Simulation summary

compound & space group & system & method & remark & computed E$_g$ (direct) [eV] \\
\hline
Sn$_5$S$_6$(010) surface & C2/m & film 11.2 angstroms in thickness & HISS & - & 1.334 \\
ordered In$_{0.4}$Ga$_{0.6}$P$_{0.2}$As$_{0.8}$(010) surface & Imm2 & film 10.2 angstroms in thickness & hybrid DFT (HSE06) & - & 1.545 \\
ordered Sn$_{0.8}$Ge$_{0.2}$SSe & Cm & - & PBEsol+D3(BJ) & - & 0.704 \\
ordered Cd$_{0.2}$Hg$_{0.4}$Zn$_{0.4}$Te(100) surface & C2 & film 15.0 angstroms in thickness & hybrid DFT (HSE06) & - & 1.740 \\
PdTl$_2$Cl$_6$(110) surface & Fm$\bar{3}$m & film 13.7 angstroms in thickness & DFT (r2SCAN) & - & 1.308 \\
Pb$_6$S$_5$Te & P2/m & - & HSEsol+SOC & doubtful: the gap is so narrow that the bands may be crossed or inverted & 0.079 \\
ordered Mg$_{0.5}$Hg$_{0.5}$Se(100) surface & Pna2$_1$ & film 3.7 angstroms in thickness & hybrid DFT (HSE06) & - & 2.646 \\
MgSn$_3$O$_4$ & C2/m & isolated sheet, 1-layer slab & HSEsol & - & 3.106 \\
Pb$_4$SnSe$_2$Te$_3$(010) surface & Imm2 & film 9.5 angstroms in thickness & HISS & - & 1.327 \\
Cs$_2$SiH$_6$(110) surface & Fm$\bar{3}$m & film 8.9 angstroms in thickness & HISS+SOC & - & 3.690 \\
Ba$_2$GaSnAs(100) surface & P2$_1$/m & film 15.0 angstroms in thickness & HSE12s+SOC & - & 0.533 \\
PtTe & - & (101) film, about 14 Å thick, with Se for the outermost Te & vdW-DF-cx & doubtful: the gap is so narrow that the bands may be crossed or inverted & 0.618 \\